First-principles data

single Hf adatom on the Cu(110) surface by r2SCAN+rVV10 => shortest adatom–Cu bond length at the saddle point of the hop with the lowest activation energy 2.45 Å, transition-state height above the clean surface's topmost atom, for the lowest-barrier hop 1.13 Å, QTAIM (Bader) charge at the saddle point of the lowest-barrier hop 1.23 e, size of the adatom's Hirshfeld spin moment at the activated state of the easiest hop 0.00 Bohr magnetons